Compound	Symmetry	Case	Method	Calculated band gap [eV]	lab value
CuPt-ordered InGaAs2	R3m	(11-20) surface, 8.3 Å film	r²SCAN	1.37	Ga0.5In0.5As (alloy): band gap = 0.8 eV (polycrystal, 100 K, direct, n = 5e16 to 2.5e18 cm-3, photoconductivity)
CuPt-ordered GaInP2	-	-	GLLB-SC	1.48	band gap = 1.8 eV (CuPt-ordered, 298 K, approximate, spontaneously ordered sample)